{"compound": "rhombohedral zinc nitride (Zn3N2)", "space_group": "R-3c, No. 167", "method": "PET-MAD-S 1.6 (machine-learned potential)", "modulus of rigidity (Hill average) [GPa]": 49.40, "E_VRH [GPa]": 133.8, "C11 [GPa]": 264.4, "C12 [GPa]": 116.5, "C13 [GPa]": 109.6, "C33 [GPa]": 195.8}
{"compound": "tetragonal Pd2PtFe2Mn", "space_group": "P4mm, No. 99", "method": "MACE-MPA-0 (machine-learned potential)", "modulus of rigidity (Hill average) [GPa]": 70.37, "E_VRH [GPa]": 184.8, "C11 [GPa]": 258.6, "C12 [GPa]": 82.10, "C13 [GPa]": 143.1, "C33 [GPa]": 234.0}
{"compound": "tetragonal Pt9Co2Mn", "space_group": "P4/mmm, No. 123", "method": "PET-OMat-S (machine-learned potential)", "modulus of rigidity (Hill average) [GPa]": 76.72, "E_VRH [GPa]": 204.8, "C11 [GPa]": 276.1, "C12 [GPa]": 173.7, "C13 [GPa]": 170.5, "C33 [GPa]": 275.6}
{"compound": "tetragonal In4GeSb2Se", "space_group": "I-42m, No. 121", "method": "PET-MAD-S 1.6 (machine-learned potential)", "modulus of rigidity (Hill average) [GPa]": 19.01, "E_VRH [GPa]": 50.07, "C11 [GPa]": 60.26, "C12 [GPa]": 37.22, "C13 [GPa]": 37.66, "C33 [GPa]": 64.81}
{"compound": "rhombohedral Bi2Sr3Te6", "space_group": "R-3m, No. 166", "method": "MACE-MPA-0+D3(BJ) (machine-learned potential)", "modulus of rigidity (Hill average) [GPa]": 20.11, "E_VRH [GPa]": 51.11, "C11 [GPa]": 64.32, "C12 [GPa]": 18.77, "C13 [GPa]": 28.77, "C33 [GPa]": 53.27}
{"compound": "monoclinic HgPbBaO2Cl2", "space_group": "Cm, No. 8", "system": "fixed BaPbHgO2Br2 cell", "method": "MACE-MPA-0+D3(BJ) (machine-learned potential)", "modulus of rigidity (Hill average) [GPa]": 10.45, "E_VRH [GPa]": 27.22, "Poisson's ratio ν_H in the Hill approximation": 0.303, "isotropic aggregate V_P [km s⁻¹]": 2.462, "transverse elastic wave velocity in the polycrystal [km s⁻¹]": 1.309, "elastic Debye temperature θ_D [K]": 148.5}
{"compound": "ScCu5", "space_group": "F-43m", "method": "PET-MAD-S 1.6 (machine-learned potential)", "modulus of rigidity (Hill average) [GPa]": 54.00, "E_VRH [GPa]": 139.9, "C11 [GPa]": 171.7, "C12 [GPa]": 85.06, "C44 [GPa]": 62.56, "Poisson's ratio ν_H in the Hill approximation": 0.295}
{"compound": "orthorhombic Ag6Ti2HfMg3", "space_group": "Cmmm, No. 65", "method": "MACE-MPA-0 (machine-learned potential)", "modulus of rigidity (Hill average) [GPa]": 30.62, "E_VRH [GPa]": 81.62, "Poisson's ratio ν_H in the Hill approximation": 0.333, "isotropic aggregate V_P [km s⁻¹]": 4.037, "transverse elastic wave velocity in the polycrystal [km s⁻¹]": 2.021, "elastic Debye temperature θ_D [K]": 255.9}
{"compound": "Au2HgGeS3Se", "space_group": "Cm", "method": "PET-OMAD-S (machine-learned potential)", "modulus of rigidity (Hill average) [GPa]": 13.23, "E_VRH [GPa]": 35.58, "Poisson's ratio ν_H in the Hill approximation": 0.345, "isotropic aggregate V_P [km s⁻¹]": 2.696, "transverse elastic wave velocity in the polycrystal [km s⁻¹]": 1.311, "elastic Debye temperature θ_D [K]": 154.8}
{"compound": "trigonal PoPBr", "space_group": "P3m1, No. 156", "method": "vdW-DF-cx", "modulus of rigidity (Hill average) [GPa]": 25.74, "E_VRH [GPa]": 65.59, "C11 [GPa]": 92.90, "C12 [GPa]": 26.45, "C13 [GPa]": 35.08, "C33 [GPa]": 61.70}
{"compound": "InAlSbAs", "space_group": "P3m1", "method": "PET-MAD-S 1.6+D3(BJ) (machine-learned potential)", "modulus of rigidity (Hill average) [GPa]": 25.67, "E_VRH [GPa]": 66.68, "C11 [GPa]": 93.37, "C12 [GPa]": 41.87, "C13 [GPa]": 28.11, "C33 [GPa]": 114.1}
{"compound": "IrTeBr", "space_group": "C2/m", "method": "PET-OMat-S+D3(BJ) (machine-learned potential)", "modulus of rigidity (Hill average) [GPa]": 25.93, "E_VRH [GPa]": 65.19, "Poisson's ratio ν_H in the Hill approximation": 0.257}